DFT results

formula  symmetry  method  remark  ΔEf [eV per atom]  expt.
PrNiSi₂  Amm2, no. 38  PBEsol  -  -0.43  -
MoB₃  C2/m, no. 12  r2SCAN+rVV10  -  -0.24  -
MgIr₂In  Fm-3m, no. 225  vdW-DF  -  -0.27  -
Ta₆IrPd  I4/mmm, no. 139  rVV10  -  -0.23  -
Cs₃FBr₂  P-3m1, no. 164  PBEsol  -  -2.12  -
ZrCuSn  P-6m2  PET-OMat-S (machine-learned potential)  -  -0.36  -
Sn2GeSi  R3m  r2SCAN  -  0.09  -
Ag₂HgGeTeSSe₂  P1, no. 1  PBEsol  -  -0.15  -
Mo₂SiC  Imm2, no. 44  PET-MAD-S 1.6 (machine-learned potential)  -  0.05  -
PtMn₃B₂  Fmm2, no. 42  HSE06  -  -0.13  -
LiIrS₂  P3m1, no. 156  PET-OMat-S (machine-learned potential)  -  -0.70  -
Ba₃Bi₄O₉  R32, no. 155  AM05  doubtful: it includes the strain energy of another functional's geometry  -1.70  -
Zr₂AlB₆  R-3m, no. 166  PET-OMAD-S (machine-learned potential)  -  -0.70  -
TaRu2Pt  I-4m2  r2SCAN+rVV10  -  -0.42  -
InAlPBi  Pmc2₁, no. 26  optB88-vdW  -  -0.13  -
LaZnAl  Imm2, no. 44  HSE06  -  -0.50  -
Ni₄AuCuSn₂  Amm2, no. 38  r2SCAN  -  -0.04  -
MgZr₂Al  I4/mmm, no. 139  rev-vdW-DF2  -  -0.20  -
Sr2CuAl  R3m  PBEsol  -  -0.11  -
TaAuZn₂  Fm-3m, no. 225  PBEsol  -  0.14  -
ordered Mg₀.₂₅Zn₀.₇₅S₀.₅Te₀.₅  R3m, no. 160  r2SCAN  -  -0.89  -
Cd2HgZnTe3S  Pmm2  HSE06  -  -0.54  -
SrAg₂GeP  I4mm, no. 107  BEEF-vdW  doubtful: it includes the strain energy of another functional's geometry  -0.38  -
ZnGeAs₂  R3m, no. 160  r2SCAN+rVV10  doubtful: it includes the strain energy of another functional's geometry  -0.14  ZnGeAs2 (I-42d): formation enthalpy = -73.2 kJ/mol
SrMgO2  P3121  SCAN+rVV10  doubtful: it includes the strain energy of another functional's geometry  -2.97  -
K₂TaRuO₆  Fm-3m, no. 225  LDA  doubtful: it includes the strain energy of another functional's geometry  -2.29  -
Mg₅Pd  P4/mmm, no. 123  HSE06  -  -0.30  -
ordered Mg₀.₂Hg₀.₄Zn₀.₄S  R3m, no. 160  PBEsol  -  -0.67  -
In4N3P  Pm  PBEsol+D3(BJ)  doubtful: it includes the strain energy of another functional's geometry  0.03  -
SnWS₂Te₂  P-6m2, no. 187  r2SCAN+rVV10  -  -0.19  -
Pd₃Al  I4/mcm, no. 140  PET-OMat-S (machine-learned potential)  -  -0.65  -
LiBaP  P4/nmm  SevenNet-l3i5 (machine-learned potential)  -  -0.96  -